Computed values

According to HSE06, Sr2Bi2O2Se3 (space group C2/m, #12) has a lattice parameter a of 13.59 angstrom, a unit-cell edge length b of 4.094 angstrom, a c lattice constant of 9.621 angstrom, a ρ of 6.414 g/cm^3, a mean nearest-neighbour distance of 2.444 angstrom and an angle β between the conventional lattice vectors a and c of 123.5 degrees.

At the HSE06 level, SrPbMo2O8 (space group I-4, #82) (ε_[001] = +1.6%, uniaxial) shows a lattice parameter a of 5.426 angstrom, a c lattice constant of 12.30 angstrom, a ρ of 5.638 g/cm^3, a mean nearest-neighbour distance of 1.910 angstrom, a minimum first-shell distance around Pb of 2.647 angstrom and a distance from lead to the furthest atom in its first coordination sphere of 2.652 angstrom.

At the r2SCAN level, V3Ru2 (space group P4/mmm, #123) (+2% (110) biaxial strain) shows a lattice parameter a of 2.979 angstrom, a c lattice constant of 15.31 angstrom, a ρ of 8.685 g/cm^3, a mean nearest-neighbour distance of 2.547 angstrom, a minimum first-shell distance around V of 2.532 angstrom and a distance from vanadium to the furthest atom in its first coordination sphere of 3.086 angstrom.

At the r2SCAN level, Rh4InAl3 (space group P4/mmm, #123) (-3% (001) biaxial strain) shows a lattice parameter a of 4.140 angstrom, a c lattice constant of 6.474 angstrom, a ρ of 9.091 g/cm^3, a mean nearest-neighbour distance of 2.597 angstrom, a minimum first-shell distance around Al of 2.565 angstrom and a distance from aluminum to the furthest atom in its first coordination sphere of 3.237 angstrom.

At the r2SCAN level, GaAl3B2N6 (space group P3m1, #156) (at 10 GPa) shows a lattice parameter a of 2.916 angstrom, a c lattice constant of 14.29 angstrom, a ρ of 4.045 g/cm^3, a mean nearest-neighbour distance of 1.705 angstrom, a minimum first-shell distance around N of 1.502 angstrom and a distance from nitrogen to the furthest atom in its first coordination sphere of 1.920 angstrom.

According to r2SCAN, MoCr5 (space group Cmmm, #65) has a lattice parameter a of 4.095 angstrom, a unit-cell edge length b of 12.21 angstrom, a c lattice constant of 2.891 angstrom, a ρ of 8.178 g/cm^3 and a mean nearest-neighbour distance of 2.442 angstrom.

According to r2SCAN, Sc2In2Al3N7 (space group Cm) has a lattice parameter a of 9.768 angstrom, a unit-cell edge length b of 4.439 angstrom, a c lattice constant of 6.900 angstrom, a ρ of 5.597 g/cm^3, a mean nearest-neighbour distance of 2.074 angstrom and an angle β between the conventional lattice vectors a and c of 98.56 degrees.

According to HSE06, Cu4Hg2SiGeS4Se4 (space group P1, #1) has a lattice parameter a of 6.675 angstrom, a unit-cell edge length b of 6.735 angstrom, a c lattice constant of 7.971 angstrom, a ρ of 5.821 g/cm^3, a mean nearest-neighbour distance of 2.306 angstrom and a minimum first-shell distance around Hg of 2.574 angstrom.

According to r2SCAN, Pb3Ti2O5F4 (space group I4/mmm) has a lattice parameter a of 3.908 angstrom, a c lattice constant of 23.57 angstrom, a ρ of 8.058 g/cm^3, a mean nearest-neighbour distance of 2.166 angstrom, a minimum first-shell distance around O of 1.932 angstrom and a distance from oxygen to the furthest atom in its first coordination sphere of 1.955 angstrom.

At the HSE06 level, Ti2Pt2InSb (space group I-42d) shows a lattice parameter a of 6.159 angstrom, a c lattice constant of 12.37 angstrom, a ρ of 10.23 g/cm^3, a mean nearest-neighbour distance of 2.659 angstrom, a minimum first-shell distance around Ti of 2.663 angstrom and a distance from titanium to the furthest atom in its first coordination sphere of 3.155 angstrom.

According to r2SCAN, Y2OsPt3Si4 (space group P-4m2) has a lattice parameter a of 4.127 angstrom, a c lattice constant of 9.925 angstrom, a ρ of 10.47 g/cm^3, a mean nearest-neighbour distance of 2.564 angstrom, a minimum first-shell distance around Si of 2.408 angstrom and a distance from silicon to the furthest atom in its first coordination sphere of 2.434 angstrom.

According to r2SCAN, Ti8GaC4 (space group I4/m, #87) has a lattice parameter a of 10.56 angstrom, a c lattice constant of 3.115 angstrom, a ρ of 4.790 g/cm^3 and a mean nearest-neighbour distance of 2.159 angstrom.

At the r2SCAN level, Si5GeSn4 (space group R3m, #160) shows a lattice parameter a of 4.190 angstrom, a c lattice constant of 51.22 angstrom, a ρ of 4.400 g/cm^3, a mean nearest-neighbour distance of 2.451 angstrom, a minimum first-shell distance around Sn of 2.579 angstrom and a distance from tin to the furthest atom in its first coordination sphere of 2.833 angstrom.

According to r2SCAN, Mg2PbZnTe4 (space group Pm) (+0.5% uniaxial strain along [100]) has a lattice parameter a of 7.652 angstrom, a unit-cell edge length b of 4.525 angstrom, a c lattice constant of 8.709 angstrom, a ρ of 5.051 g/cm^3, a mean nearest-neighbour distance of 2.755 angstrom and a minimum first-shell distance around Mg of 2.784 angstrom.

At the r2SCAN level, Mo5Ru3Ni2 (space group Cm, #8) shows a lattice parameter a of 9.992 angstrom, a unit-cell edge length b of 2.703 angstrom, a c lattice constant of 10.38 angstrom, a ρ of 10.69 g/cm^3, a mean nearest-neighbour distance of 2.589 angstrom and an angle β between the conventional lattice vectors a and c of 93.50 degrees.

According to r2SCAN+D3(BJ), TiSnTaSe6 (space group P3m1) has a lattice parameter a of 3.626 angstrom, a c lattice constant of 18.50 angstrom, a ρ of 6.474 g/cm^3 and a mean nearest-neighbour distance of 2.614 angstrom.